Computed values

DFT-HSE06 predicts that MnTa4S10 (R3m) has a computed bandgap of 0.00 eV. DFT-HSE06 predicts that Mn3O5F (C2/m) has a computed bandgap of 0.12 eV. DFT-HSE06 gives monoclinic protactinium tantalum oxide PaTaO5 (C2/c) a computed bandgap of 4.43 eV. r2SCAN+rVV10 gives trigonal Y2TeS2 (P-3m1) a computed bandgap of 1.89 eV. DFT-HSE06 gives triclinic C16H17N3O3 (P-1) a computed bandgap of 4.53 eV. DFT-HSE06 predicts that rhombohedral SiAs2Te4 (R-3m) has a computed bandgap of 0.00 eV. DFT-HSE06 predicts that LiFePuO6 (P42nm) has a computed bandgap of 2.46 eV. DFT-HSE06 predicts that Ni3RhCu (P21/m) has a computed bandgap of 0.00 eV. DFT-HSE06 predicts that MoCrAs4 (Cm) has a computed bandgap of 0.00 eV. DFT-HSE06 predicts that monoclinic potassium actinium neptunium selenide K2AcNpSe4 (P2/m) has a computed bandgap of 2.07 eV. GW (G0W0@r2SCAN) predicts that cubic ordered MgSe0.75S0.25 (Pm-3m) has a computed bandgap of 3.73 eV. DFT-HSE06 gives monoclinic MnAs4S7 (C2/m) a computed bandgap of 1.11 eV.